ωB97M-V/SMD//B3LYP-D4 predicts that the aqueous cleavage of the Si-Si bond of Si(SiH3)(OH)2-SiH3 (a cluster model of silicon) by water (2 further explicit waters, in pure water, direct path with no adduct) (remark: this method missed its lab check; a lower path may exist) has a gas-phase electronic energy term in the Gibbs free energy barrier ΔG‡ at 25 °C of 122.9 kJ/mol, a continuum solvation contribution to the Gibbs energy of activation at 25 °C of -67.6 kJ/mol, a ZPE contribution to ΔG‡ at 25 °C of -1.1 kJ/mol, a thermal enthalpy part of the Gibbs energy barrier at 25 °C of -1.8 kJ/mol and a ΔG‡ − ΔH‡ at 25 °C (entropic term, −TΔS‡) of 43.7 kJ/mol. ωB97M-V/SMD//B3LYP-D4 gives the wet-etch step in which H2SO4 in water breaks the In-O bond of the In2O3 cluster model In(OH)2(H2O)-OIn(OH)2(H2O) (pathway with the new ligand coordinating to the metal first, 3 additional explicit waters, preformed etchant complex at 1 mol/L) (remark: this method missed its lab check; the metal has fewer neighbors than in many solids, so may react far more easily than its film; the metal may hold too few waters; ωB97M-V's barriers on metals are below measured ones; forms with a further bridge, which can be much lower, were left out) a gas-phase electronic energy term in the Gibbs free energy barrier ΔG‡ at 25 °C of 74.6 kJ/mol, a continuum solvation contribution to the Gibbs energy of activation at 25 °C of -23.3 kJ/mol, a ZPE contribution to ΔG‡ at 25 °C of 1.2 kJ/mol, a thermal enthalpy part of the Gibbs energy barrier at 25 °C of -0.9 kJ/mol and a ΔG‡ − ΔH‡ at 25 °C (entropic term, −TΔS‡) of 1.5 kJ/mol. ωB97M-V/SMD//B3LYP-D4 gives the aqueous cleavage of the Ge-Si bond of Ge(OH)-Si at a corner of a ten-atom cage cut from silicon and capped with H, as on a (111) face, with Si elsewhere (a cluster model of SiGe) by HF (3 further explicit waters, etchant at 1 mol/L, direct path with no adduct) (remark: this method missed its lab check; ωB97M-V's barriers for Ge and SiGe are far above those from measured etch rates) a gas-phase electronic energy term in the Gibbs free energy barrier ΔG‡ at 25 °C of 96.3 kJ/mol, a continuum solvation contribution to the Gibbs energy of activation at 25 °C of 12.3 kJ/mol, a ZPE contribution to ΔG‡ at 25 °C of -6.5 kJ/mol, a thermal enthalpy part of the Gibbs energy barrier at 25 °C of 2.4 kJ/mol and a ΔG‡ − ΔH‡ at 25 °C (entropic term, −TΔS‡) of 47.9 kJ/mol. ωB97M-V/SMD//B3LYP-D4 gives NH3-assisted hydrolysis of the Ge-H bond in Ge(SiH3)3-H, a SiGe cluster model, in water (adduct-free direct pathway, 1 M etchant, 3 added explicit waters) (remark: this method missed its lab check; ωB97M-V's barriers for Ge and SiGe are far above those from measured etch rates) a gas-phase electronic energy term in the Gibbs free energy barrier ΔG‡ at 25 °C of 156.0 kJ/mol, a continuum solvation contribution to the Gibbs energy of activation at 25 °C of -52.9 kJ/mol, a ZPE contribution to ΔG‡ at 25 °C of -7.5 kJ/mol, a thermal enthalpy part of the Gibbs energy barrier at 25 °C of 0.6 kJ/mol and a ΔG‡ − ΔH‡ at 25 °C (entropic term, −TΔS‡) of 51.6 kJ/mol. ωB97M-V/SMD//B3LYP-D4 predicts that the aqueous cleavage of the Zn-O bond of Zn(OH)(H2O)2-OSn(OH)3 (a cluster model of an oxide of In, Ga, Zn or Sn, such as IGZO or ITO) by water (microsolvated by 3 additional waters, hydrolysis in pure water) (remark: this method missed its lab check; the metal has fewer neighbors than in many solids, so may react far more easily than its film; the metal may hold too few waters; ωB97M-V's barriers on metals are below measured ones; forms with a further bridge, which can be much lower, were left out) has a gas-phase electronic energy term in the Gibbs free energy barrier ΔG‡ at 25 °C of 125.5 kJ/mol, a continuum solvation contribution to the Gibbs energy of activation at 25 °C of -82.7 kJ/mol, a ZPE contribution to ΔG‡ at 25 °C of -8.1 kJ/mol, a thermal enthalpy part of the Gibbs energy barrier at 25 °C of 1.3 kJ/mol and a ΔG‡ − ΔH‡ at 25 °C (entropic term, −TΔS‡) of -3.2 kJ/mol. ωB97M-V/SMD//B3LYP-D4 predicts that the cleavage of the Ga–O bond in the Ga(OH)2(H2O)–OZn(OH)(H2O)2 cluster (a model of In, Ga, Zn or Sn oxide, e.g. IGZO or ITO) by aqueous H3PO4 (adduct-free direct pathway, 1 M etchant, 3 added explicit waters) (remark: this method missed its lab check; another path, with a much lower barrier, may be taken instead; the metal has fewer neighbors than in many solids, so may react far more easily than its film; the metal may hold too few waters; ωB97M-V's barriers on metals are below measured ones; forms with a further bridge, which can be much lower, were left out) has a gas-phase electronic energy term in the Gibbs free energy barrier ΔG‡ at 25 °C of 94.3 kJ/mol, a continuum solvation contribution to the Gibbs energy of activation at 25 °C of -46.2 kJ/mol, a ZPE contribution to ΔG‡ at 25 °C of -10.1 kJ/mol, a thermal enthalpy part of the Gibbs energy barrier at 25 °C of -0.5 kJ/mol and a ΔG‡ − ΔH‡ at 25 °C (entropic term, −TΔS‡) of 2.0 kJ/mol. ωB97M-V/SMD//B3LYP-D4 gives the HF2⁻-induced splitting of the Si–N bond of the water-solvated silicon nitride cluster SiF3-NHSiH3 (4 added explicit waters, c(etchant) = 1 mol/L, along the associative path) (remark: this method missed its lab check; ωB97M-V's Si-N barriers are far below those from measured etch rates) a gas-phase electronic energy term in the Gibbs free energy barrier ΔG‡ at 25 °C of 28.6 kJ/mol, a continuum solvation contribution to the Gibbs energy of activation at 25 °C of 18.7 kJ/mol, a ZPE contribution to ΔG‡ at 25 °C of -13.9 kJ/mol, a thermal enthalpy part of the Gibbs energy barrier at 25 °C of 4.0 kJ/mol and a ΔG‡ − ΔH‡ at 25 °C (entropic term, −TΔS‡) of -10.2 kJ/mol. ωB97M-V/SMD//B3LYP-D4 predicts that the aqueous cleavage of the Al-O bond of [Al(OH)3-OSi(OH)3]⁻ (a cluster model of a silicate of Al) by H2O2 (keeping its O-O bond) (extra explicit waters: 3, etchant: 1 M, path: new group binds to the metal first) (remark: this method missed its lab check; the metal has fewer neighbors than in many solids, so may react far more easily than its film; the metal may hold too few waters; ωB97M-V's barriers on metals are below measured ones; forms with a further bridge, which can be much lower, were left out) has a gas-phase electronic energy term in the Gibbs free energy barrier ΔG‡ at 25 °C of 71.1 kJ/mol, a continuum solvation contribution to the Gibbs energy of activation at 25 °C of 3.2 kJ/mol, a ZPE contribution to ΔG‡ at 25 °C of -8.0 kJ/mol, a thermal enthalpy part of the Gibbs energy barrier at 25 °C of -5.4 kJ/mol and a ΔG‡ − ΔH‡ at 25 °C (entropic term, −TΔS‡) of 11.6 kJ/mol. ωB97M-V/SMD//B3LYP-D4 predicts that the aqueous reaction of the HF2⁻ ion with Y(OH)2(H2O)–OSi(OH)3 (a molecular model of yttrium silicate) to cleave the Y–O linkage (extra explicit waters: 3, etchant: 1 M, path: new group binds to the metal first) (remark: this method missed its lab check; the metal has fewer neighbors than in many solids, so may react far more easily than its film; the metal may hold too few waters; ωB97M-V's barriers on metals are below measured ones; forms with a further bridge, which can be much lower, were left out) has a gas-phase electronic energy term in the Gibbs free energy barrier ΔG‡ at 25 °C of 49.1 kJ/mol, a continuum solvation contribution to the Gibbs energy of activation at 25 °C of -15.4 kJ/mol, a thermal enthalpy part of the Gibbs energy barrier at 25 °C of -2.3 kJ/mol and a ΔG‡ − ΔH‡ at 25 °C (entropic term, −TΔS‡) of 4.6 kJ/mol. ωB97M-V/SMD//B3LYP-D4 predicts that the cleavage of the Ge–O bond by aqueous OH⁻ in the Ge(OH)3-OGe(OH)3 cluster model of GeO2 (4 added explicit waters, c(etchant) = 1 mol/L, along the associative path) (remark: this method missed its lab check) has a gas-phase electronic energy term in the Gibbs free energy barrier ΔG‡ at 25 °C of 22.1 kJ/mol, a continuum solvation contribution to the Gibbs energy of activation at 25 °C of 10.2 kJ/mol, a ZPE contribution to ΔG‡ at 25 °C of 0.3 kJ/mol, a thermal enthalpy part of the Gibbs energy barrier at 25 °C of -3.4 kJ/mol and a ΔG‡ − ΔH‡ at 25 °C (entropic term, −TΔS‡) of 6.2 kJ/mol. ωB97M-V/SMD//B3LYP-D4 gives Si-C bond rupture in the Si(OH)3-CF3 model cluster by acid hydrolysis with H3O⁺(aq), representing a pristine or plasma-processed low-k film (3 added explicit waters, c(etchant) = 1 mol/L, along the associative path) (remark: this method missed its lab check; probably too high, as the hydronium must stay beside the bond) a gas-phase electronic energy term in the Gibbs free energy barrier ΔG‡ at 25 °C of 215.7 kJ/mol, a continuum solvation contribution to the Gibbs energy of activation at 25 °C of -146.1 kJ/mol, a ZPE contribution to ΔG‡ at 25 °C of 15.0 kJ/mol, a thermal enthalpy part of the Gibbs energy barrier at 25 °C of -7.8 kJ/mol and a ΔG‡ − ΔH‡ at 25 °C (entropic term, −TΔS‡) of 69.6 kJ/mol. ωB97M-V/SMD//B3LYP-D4 gives Ta–O bond cleavage in TaO(OH)2-OTaO(OH)2 (Ta2O5 cluster model) by two HF molecules in aqueous solution (pathway with the new ligand coordinating to the metal first, 3 additional explicit waters, preformed etchant complex at 1 mol/L) (remark: this method missed its lab check; rough, as its top isn't a saddle; the metal has fewer neighbors than in many solids, so may react far more easily than its film; the metal may hold too few waters; ωB97M-V's barriers on metals are below measured ones; forms with a further bridge, which can be much lower, were left out) a gas-phase electronic energy term in the Gibbs free energy barrier ΔG‡ at 25 °C of 124.5 kJ/mol, a continuum solvation contribution to the Gibbs energy of activation at 25 °C of -55.0 kJ/mol, a ZPE contribution to ΔG‡ at 25 °C of 1.2 kJ/mol, a thermal enthalpy part of the Gibbs energy barrier at 25 °C of -1.2 kJ/mol and a ΔG‡ − ΔH‡ at 25 °C (entropic term, −TΔS‡) of 0.4 kJ/mol. ωB97M-V/SMD//B3LYP-D4 predicts that the aqueous cleavage of the Si-N bond of Si(CH2SiH3)(OH)2-NHSiH3 (a cluster model of SiCN) by HO2⁻ (keeping its O-O bond) (3 further explicit waters, etchant at 1 mol/L, associative path) (remark: this method missed its lab check; ωB97M-V's Si-N barriers are far below those from measured etch rates) has a gas-phase electronic energy term in the Gibbs free energy barrier ΔG‡ at 25 °C of 68.2 kJ/mol, a continuum solvation contribution to the Gibbs energy of activation at 25 °C of -16.4 kJ/mol, a ZPE contribution to ΔG‡ at 25 °C of -2.8 kJ/mol, a thermal enthalpy part of the Gibbs energy barrier at 25 °C of -5.4 kJ/mol and a ΔG‡ − ΔH‡ at 25 °C (entropic term, −TΔS‡) of 16.1 kJ/mol. ωB97M-V/SMD//B3LYP-D4 gives the aqueous cleavage of the Si-O bond of SiF3-OSn(OH)3 (a cluster model of a silicate of Sn) by H3PO4 (3 further explicit waters, etchant at 1 mol/L, associative path) (remark: this method missed its lab check; the metal has fewer neighbors than in many solids, so may react far more easily than its film; the metal may hold too few waters; forms with a further bridge, which can be much lower, were left out) a gas-phase electronic energy term in the Gibbs free energy barrier ΔG‡ at 25 °C of -83.7 kJ/mol, a continuum solvation contribution to the Gibbs energy of activation at 25 °C of 116.9 kJ/mol, a ZPE contribution to ΔG‡ at 25 °C of -5.0 kJ/mol, a thermal enthalpy part of the Gibbs energy barrier at 25 °C of -4.9 kJ/mol and a ΔG‡ − ΔH‡ at 25 °C (entropic term, −TΔS‡) of 11.8 kJ/mol. ωB97M-V/SMD//B3LYP-D4 gives the aqueous oxidation of the Ge-Ge bond of GeH2(GeH3)-GeH3 (a cluster model of germanium) by H2O2 (2 further explicit waters, etchant at 1 mol/L, one-step oxidation) (remark: this method missed its lab check; ωB97M-V's barriers for Ge and SiGe are far above those from measured etch rates) a gas-phase electronic energy term in the Gibbs free energy barrier ΔG‡ at 25 °C of 155.8 kJ/mol, a continuum solvation contribution to the Gibbs energy of activation at 25 °C of -31.1 kJ/mol, a ZPE contribution to ΔG‡ at 25 °C of -3.4 kJ/mol, a thermal enthalpy part of the Gibbs energy barrier at 25 °C of 3.5 kJ/mol and a ΔG‡ − ΔH‡ at 25 °C (entropic term, −TΔS‡) of 42.6 kJ/mol. ωB97M-V/SMD//B3LYP-D4 predicts that H3PO4-assisted hydrolysis of the Si-H bond in SiH2(GeH3)-H, a SiGe cluster model, in water (adduct-free direct pathway, 1 M etchant, 3 added explicit waters) (remark: this method missed its lab check) has a gas-phase electronic energy term in the Gibbs free energy barrier ΔG‡ at 25 °C of 91.4 kJ/mol, a continuum solvation contribution to the Gibbs energy of activation at 25 °C of -4.2 kJ/mol, a ZPE contribution to ΔG‡ at 25 °C of -0.4 kJ/mol, a thermal enthalpy part of the Gibbs energy barrier at 25 °C of -1.7 kJ/mol and a ΔG‡ − ΔH‡ at 25 °C (entropic term, −TΔS‡) of 53.0 kJ/mol.